formula  symmetry  system  theory  calculated band gap [eV]  measured
GaAl3BP5  Cm  -2% [001] uniaxial strain  DFT (r2SCAN)  1.23  -
Mo2NbSe4Te2  P3m1  -  hybrid DFT (HSE06)  0.00  -
FeCo3  P4/mmm  on the lattice of FeRu3  hybrid DFT (HSE06)  0.00  -
Pd3Ti3Si2Ge  P-6  -  LDA (VWN)  0.00  -
BaP2O4H4  Ccce  -0.5% [001] uniaxial strain  r²SCAN+D3(BJ)  5.55  -
In2Pd4LuMg  R-3m  -0.75% [0001] uniaxial strain  AM05  0.00  -
Rb4In4As3P  P1  on the lattice of K4In4As3P  hybrid DFT (HSE06)  1.02  -
2H-CuYO2  -  (10-10) plane strained biaxially by +2.4%  DD-RSH-CAM  4.77  unstrained CuYO2 (phase not stated): optical gap = 3.5 eV